Simulation summary

| Compound | Symmetry | Theory | Voigt–Reuss–Hill shear modulus [GPa] | E_Hill [GPa] | Elastic constant C11 [GPa] | Elastic constant C12 [GPa] | Elastic constant C13 [GPa] | Elastic constant C33 [GPa] |
|---|---|---|---|---|---|---|---|---|
| trigonal Hg6S3SeTe2 | P3m1 | Stillinger-Weber (force field) | 17.03 | 46.13 | 72.67 | 41.84 | 40.43 | 86.25 |